Simulation summary

formula  space group  system  theory  remark  result
substitutional F on the S site in a freestanding puckered SnS monolayer  -  -  rev-vdW-DF2  such values missed their lab check  double acceptor level (1−/2−) above E_v 2.08 eV; double acceptor level (1−/2−) below E_c -0.57 eV; ε(-1/-2) vs. vacuum -2.71 eV; transition level (1+/1−) above E_v 1.26 eV; transition level (1+/1−) below E_c 0.25 eV; ε(+1/-1) vs. vacuum -3.53 eV
one F adatom on the Se-terminated face of free-standing Janus WSSe monolayer (2H phase)  -  -  HSE06 hybrid DFT  such values missed their lab check  acceptor level (0/1−) above E_v 0.70 eV; acceptor level (0/1−) below E_c 1.54 eV; ε(0/-1) vs. vacuum -5.11 eV
diamond cubic Si  -  carbon-carbon pair (C(Si)–C(Si)), total magnetic moment 1 μB for q = -1 and 0 μB for q = -2  HISS  the pair isn't bound at some charges; this method missed its lab check  double acceptor level (1−/2−) above E_v 1.22 eV; double acceptor level (1−/2−) below E_c 0.20 eV
HfZrO4  P21  Au on Hf's site, an ordered alloy  DD-RSH-CAM  spin-orbit coupling matters here, and is left out; less sure for a partly filled d or f shell  donor level (1+/0) above E_v 1.75 eV; donor level (1+/0) below E_c 4.97 eV; acceptor level (0/1−) above E_v 2.13 eV; acceptor level (0/1−) below E_c 4.59 eV; double acceptor level (1−/2−) above E_v 3.35 eV; double acceptor level (1−/2−) below E_c 3.37 eV
rock-salt MgO  -  rhodium substituting for magnesium, total magnetic moment 1 μB for q = 0 and 2 μB for q = -1  HSE06 hybrid DFT  -  acceptor level (0/1−) above E_v 4.44 eV; acceptor level (0/1−) below E_c 2.10 eV
cubic ordered Mg0.75Cd0.25Te  P-43m  tin substituting for cadmium, alloy with ordered site occupancies  HSE06 hybrid DFT  spin-orbit coupling matters here, and is left out; the host's gap may be too narrow  double donor level (2+/1+) above E_v 0.82 eV; double donor level (2+/1+) below E_c 1.93 eV; donor level (1+/0) above E_v 1.25 eV; donor level (1+/0) below E_c 1.51 eV
Ga3AlP4  P-43m  Bi on Al's site, an ordered alloy  HSE06 hybrid DFT  spin-orbit coupling matters here, and is left out  double donor level (2+/1+) above E_v 0.67 eV; double donor level (2+/1+) below E_c 1.62 eV; donor level (1+/0) above E_v 1.23 eV; donor level (1+/0) below E_c 1.06 eV
rhombohedral LaAlO3  R-3c  Ca on La's site, net spin 2 μB at charge +1 and 1 μB at charge 0  HSE06 hybrid DFT  -  donor level (1+/0) above E_v 0.13 eV; donor level (1+/0) below E_c 5.33 eV
InGaZnO4  P2/m  Al on Ga's site next to interstitial O, with its cations ordered, net spin 0 μB at charge +2 and 1 μB at charge +1  r2SCAN meta-GGA  one charge would lose its carrier to a band; this method missed its lab check  double donor level (2+/1+) above E_v -0.62 eV; double donor level (2+/1+) below E_c 2.41 eV
α-As2Se3  -  iridium substituting for arsenic, site 4e (3 × Se, mean bond length 2.43 Å)  DD-RSH-CAM  a lower state may be missing; spin-orbit coupling matters here, and is left out; less sure for a partly filled d or f shell; a charge may not be stable  double donor level (2+/1+) above E_v 0.21 eV; double donor level (2+/1+) below E_c 1.95 eV; donor level (1+/0) above E_v 0.26 eV; donor level (1+/0) below E_c 1.89 eV; triple acceptor level (2−/3−) above E_v 2.01 eV; triple acceptor level (2−/3−) below E_c 0.14 eV
cubic ordered AlSb0.125As0.875  F-43m  boron at an interstitial site, alloy with ordered site occupancies  HSE06 hybrid DFT  a lower state may be missing; this method missed its lab check  transition level (1+/1−) above E_v 1.28 eV; transition level (1+/1−) below E_c 0.38 eV
wurtzite AlN  P63mc  interstitial O, net spin 1 μB at charge +1 and 0 μB at charge 0  r2SCAN meta-GGA  the same atoms are lower as another defect; this method missed its lab check  donor level (1+/0) above E_v 0.54 eV; donor level (1+/0) below E_c 4.36 eV
zinc-blende CdTe  F-43m  interstitial B  HSE06 + a hydrogenic model with r2SCAN's band mass  a lower state may be missing; spin-orbit coupling matters here, and is left out; this method missed its lab check  donor level (1+/0) above E_v 1.56 eV; donor level (1+/0) below E_c 0.01 eV
2H-MoTe2  P63/mmc  oxygen at an interstitial site  HSE06 hybrid DFT  a lower state may be missing; a charge may not be stable; this method missed its lab check  acceptor level (0/1−) above E_v 1.14 eV; acceptor level (0/1−) below E_c 0.07 eV
wurtzite GaN  -  indium-vacancy pair (In(Ga)–V(N)), lowest formation energy configuration for each q  DD-r2SCAN  not checked against measurements  double donor level (2+/1+) above E_v 0.17 eV; pressure dependence of the (+2/+1) level above E_V, d(E_T − E_V)/dP -36 meV/GPa; pressure coefficient of E_C − ε(+2/+1) 74 meV/GPa
sinoite (Si2N2O)  -  iron substituting for silicon, total magnetic moment 4 μB for q = 0 and 5 μB for q = -1  HISS  this method missed its lab check  acceptor level (0/1−) above E_v 1.35 eV; acceptor level (0/1−) below E_c 6.08 eV